Calculated properties

* La2GaGe2 (Amm2): DFT-r2SCAN net moment 0.10 μB/atom
* CrVBO₇ (P1): r2SCAN+U computed least direct gap 2.62 eV
* ThHfN₃ (Pbam): DFT-HSE06 computed least direct gap 1.77 eV
* SrSiH₈ (I4̄m2): DFT-PBE computed least direct gap 3.13 eV
* TlCuO (I-4m2): DFT-HSE06 computed least direct gap 1.57 eV
* Zr2MoRe3 (P63/mmc): DFT-PBE net moment 0.00 μB/atom
* Pa₃P₄ (I4̄3d): DFT-r2SCAN density 9.52 g/cm³, energy above competing phases -27 meV/atom, cohesive energy 6.03 eV/atom, states at Fermi level 1.37 per eV per atom
* LaCoSi (P4/nmm): r2SCAN+rVV10 energy of formation -0.65 eV/atom
* Mg₂NiPt (I4/mmm): DFT-r2SCAN density 8.59 g/cm³, energy above competing phases 34 meV/atom, cohesive energy 3.97 eV/atom, states at Fermi level 0.24 per eV per atom
* Th2Pt2Sn (P4/mbm): DFT-r2SCAN density 13.41 g/cm³, energy above competing phases 10 meV/atom, cohesive energy 6.52 eV/atom, states at Fermi level 0.48 per eV per atom
* Cr₃SnC (Pm3̄m): DFT-r2SCAN shear modulus 68 GPa, Young's modulus 172 GPa
* Na2GeCl6 (Fm-3m): r2SCAN+rVV10 density 2.60 g/cm³, energy above competing phases 138 meV/atom, cohesive energy 3.04 eV/atom
* As₂PoTe₂ (P2₁/c): DFT-HSE06 computed least direct gap 1.05 eV
* Ca₂SbF₄ (R3̄m): DFT-r2SCAN volume 17.1 Å³/atom
* Rb₂NaInF₆ (C2/c): DFT-r2SCAN net moment 0.00 μB/atom
* HoAg₂Si₂ (I4/mmm): DFT-PBEsol energy of formation -0.46 eV/atom